crystal, space group, method, result
tantalum aluminum carbide (Ta3Al2C), P4132, r2SCAN meta-GGA, surface energy of the most stable facet and termination 2.12 J/m²; work function ϕ of the energetically favoured termination of the easiest-to-form crystal face 4.48 eV
Ta3GaSi, Cmmm, r2SCAN meta-GGA, surface energy of the most stable facet and termination 1.62 J/m²; work function ϕ of the energetically favoured termination of the easiest-to-form crystal face 4.48 eV
scandium rhodium silicide (Sc2Rh5Si), Pbam, r2SCAN meta-GGA, surface energy of the most stable facet and termination 1.99 J/m²
titanium platinum silicide (TiPtSi), Pnma, r2SCAN meta-GGA, surface energy of the most stable facet and termination 1.89 J/m²; work function ϕ of the energetically favoured termination of the easiest-to-form crystal face 4.63 eV
calcium indium oxide (CaIn5O8), F-43m, r2SCAN meta-GGA, surface energy of the most stable facet and termination 0.72 J/m²
NaNb6Te8, P-3, r²SCAN+rVV10, surface energy of the most stable facet and termination 0.33 J/m²; work function ϕ of the energetically favoured termination of the easiest-to-form crystal face 4.74 eV
Zr3AlN, Cmcm, r2SCAN meta-GGA, surface energy of the most stable facet and termination 1.81 J/m²; work function ϕ of the energetically favoured termination of the easiest-to-form crystal face 3.73 eV
scandium hafnium nitride (Sc2HfN3), P-3m1, DFT (PBEsol), surface energy of the most stable facet and termination 1.52 J/m²; work function ϕ of the energetically favoured termination of the easiest-to-form crystal face 2.33 eV
Ba1 Nb1 O6 Sr1 Zr1, P4mm, DFT (PBEsol), surface energy of the most stable facet and termination 0.67 J/m²
rock-salt TiC, Fm-3m, r2SCAN meta-GGA, surface energy of the most stable facet and termination 1.78 J/m²; work function ϕ of the energetically favoured termination of the easiest-to-form crystal face 4.61 eV
intermetallic Zr4MoZn3, Cmmm, r2SCAN meta-GGA, surface energy of the most stable facet and termination 1.62 J/m²; work function ϕ of the energetically favoured termination of the easiest-to-form crystal face 3.47 eV
yttrium magnesium oxide (Y3MgO), Pm-3m, r2SCAN meta-GGA, surface energy of the most stable facet and termination 0.95 J/m²; work function ϕ of the energetically favoured termination of the easiest-to-form crystal face 2.90 eV
Hf4NbN5, I4/m, r2SCAN meta-GGA, surface energy of the most stable facet and termination 1.61 J/m²; work function ϕ of the energetically favoured termination of the easiest-to-form crystal face 2.23 eV
zirconium tantalum carbide (ZrTaC2), R-3m, r2SCAN meta-GGA, surface energy of the most stable facet and termination 1.70 J/m²; work function ϕ of the energetically favoured termination of the easiest-to-form crystal face 3.38 eV
Gd2MgCo2, Cmmm, r2SCAN meta-GGA, surface energy of the most stable facet and termination 0.76 J/m²; work function ϕ of the energetically favoured termination of the easiest-to-form crystal face 2.88 eV
magnesium nickel arsenide (MgNi5As2), P21/m, r2SCAN meta-GGA, surface energy of the most stable facet and termination 0.85 J/m²; work function ϕ of the energetically favoured termination of the easiest-to-form crystal face 4.13 eV
lanthanum yttrium oxide (La2Y2O), P4/mmm, r²SCAN+rVV10, surface energy of the most stable facet and termination 1.05 J/m²; work function ϕ of the energetically favoured termination of the easiest-to-form crystal face 2.96 eV
intermetallic Sc5Ru4Au, P4/mmm, DFT (PBEsol), surface energy of the most stable facet and termination 1.00 J/m²; work function ϕ of the energetically favoured termination of the easiest-to-form crystal face 2.95 eV
tantalum carbide (Ta3C2), P-3m1, r2SCAN meta-GGA, surface energy of the most stable facet and termination 2.46 J/m²; work function ϕ of the energetically favoured termination of the easiest-to-form crystal face 4.84 eV
hafnium tantalum carbide (HfTaC2), R-3m, r2SCAN meta-GGA, surface energy of the most stable facet and termination 1.79 J/m²; work function ϕ of the energetically favoured termination of the easiest-to-form crystal face 3.40 eV
intermetallic Ba2RhZn, P63/mmc, r²SCAN+rVV10, surface energy of the most stable facet and termination 0.27 J/m²; work function ϕ of the energetically favoured termination of the easiest-to-form crystal face 2.65 eV
La10Sn4O3, I4/mmm, r2SCAN meta-GGA, surface energy of the most stable facet and termination 0.60 J/m²; work function ϕ of the energetically favoured termination of the easiest-to-form crystal face 2.72 eV
intermetallic MgPd6Cu2, P42/mnm, r2SCAN meta-GGA, surface energy of the most stable facet and termination 1.47 J/m²
In3 Sb1 Te2, Immm, r²SCAN+rVV10, surface energy of the most stable facet and termination 0.43 J/m²; work function ϕ of the energetically favoured termination of the easiest-to-form crystal face 4.35 eV
intermetallic GdCuAl, P-62m, r2SCAN meta-GGA, surface energy of the most stable facet and termination 1.05 J/m²; work function ϕ of the energetically favoured termination of the easiest-to-form crystal face 2.84 eV
monoclinic TaS3, P21/m, r²SCAN+rVV10, surface energy of the most stable facet and termination 0.20 J/m²; work function ϕ of the energetically favoured termination of the easiest-to-form crystal face 4.87 eV
intermetallic SrAu2Sn2, P4/nmm, r2SCAN meta-GGA, surface energy of the most stable facet and termination 0.59 J/m²; work function ϕ of the energetically favoured termination of the easiest-to-form crystal face 4.03 eV
lanthanum nickel carbide (LaNiC2), Amm2, r2SCAN meta-GGA, surface energy of the most stable facet and termination 1.07 J/m²; work function ϕ of the energetically favoured termination of the easiest-to-form crystal face 3.24 eV
intermetallic NbMo2Re, F-43m, r2SCAN meta-GGA, surface energy of the most stable facet and termination 3.01 J/m²; work function ϕ of the energetically favoured termination of the easiest-to-form crystal face 4.59 eV
lanthanum nickel germanide (LaNi2Ge2), I4/mmm, r2SCAN meta-GGA, surface energy of the most stable facet and termination 1.04 J/m²
intermetallic La2Zn5Sn, Amm2, r²SCAN+rVV10, surface energy of the most stable facet and termination 0.79 J/m²
As1 Ta3 Te3, P63/m, r²SCAN+rVV10, surface energy of the most stable facet and termination 0.46 J/m²; work function ϕ of the energetically favoured termination of the easiest-to-form crystal face 4.89 eV